Calculated properties

Q: What does r2SCAN meta-GGA give for an O atom (bonded to 3 In; 2.96 Å from the defect) at an O vacancy holding one H (charge -1; as H on metal; the missing O was bonded to 1 In and 2 Zn; nearest metals In at 1.7 Å, Zn at 1.8 Å, Zn at 1.9 Å, Zn at 2.5 Å and Zn at 3.2 Å) in InGaZnO4 in a low-density amorphous state at 5.24 g/cm³ (remark: such values missed their lab check; a learned potential made the glass; metals trap two of the electrons, and in HSE06 such forms are almost never as stable as charge +1)?
A: The C_Q(¹⁷O) is 4.97 MHz and the quadrupolar asymmetry is 0.80.